LAK on r2SCAN geometries gives a Zn atom (neighbours O at 1.93, 1.95 and 2.03 Å; H at 1.85 Å; nearest metal In at 2.96 Å; 1.85 Å from the defect) at an O vacancy holding one H (charge +1; as H on metal; the missing O was bonded to 1 In and 2 Zn; nearest metals In at 1.9 Å, Zn at 2.2 Å, Zn at 2.3 Å, Zn at 3.3 Å and In at 4.1 Å) in InGaZnO4 (amorphous, low density, 5.24 g/cm³) (remark: such values missed their lab check; a learned potential made the glass; includes a lasting rearrangement of the glass) a zinc-67 quadrupolar coupling C_Q of 31.0 MHz and an asymmetry parameter η of the electric field gradient tensor of 0.48. r2SCAN predicts that a Zn atom (bonded to 4 O; to 5 O without the defect; 2.54 Å from the defect) at interstitial H (charge -1; as H on metal; nearest metals Ga at 1.5 Å, In at 2.3 Å, Zn at 2.5 Å, Zn at 2.5 Å and Zn at 3.1 Å) in amorphous multicomponent oxide with In, Ga and Zn cations in a mole ratio of 1:1:4 (remark: such values missed their lab check; a learned potential made the glass; usually not the lowest form at this charge; includes a lasting rearrangement of the glass) has a zinc-67 quadrupolar coupling C_Q of 35.9 MHz and an asymmetry parameter η of the electric field gradient tensor of 0.49. LAK on r2SCAN geometries gives a Zn atom (bonded to 4 O at 1.90 to 2.42 Å) in amorphous multicomponent oxide with In, Ga and Zn cations in a mole ratio of 5:1:6 (defect-free, melt-quenched sample 3) (remark: such values missed their lab check; a learned potential made the glass) a zinc-67 quadrupolar coupling C_Q of 43.3 MHz. r2SCAN with semicore states gives a Zn atom (bonded to 5 O at 1.97 to 2.29 Å) in a-In-Zn-O (cation ratio In:Zn = 1:3) (defect-free, melt-quenched sample 2) (remark: such values missed their lab check; a learned potential made the glass; the sign means little, as η is near 1) a zinc-67 quadrupolar coupling C_Q of 30.2 MHz.